First-principles data

| Crystal | System | Method | Remark | Result |
|---|---|---|---|---|
| interstitial F in a non-crystalline In-Ga-Zn mixed oxide (In:Ga:Zn = 1:4:1 by moles of metal) | fluoride site in the -1 state, cation–F distances 1.98 Å (Ga), 2.20 Å (In), 2.32 Å (Ga), EF at the CB edge, vs. ½F₂ | HISS | a learned potential made the glass; not checked against measurements; one site in one model; includes a lasting rearrangement of the glass | formation energy (charge -1) -4.22 eV |
| CH₃CH₂CH₂C_ads on ruthenium (0001) | - | RPBE//rev-vdW-DF2 | the same calculation in rev-vdW-DF2 missed its lab check | formation energy (against CH4(g) and H2(g)) 3.25 eV |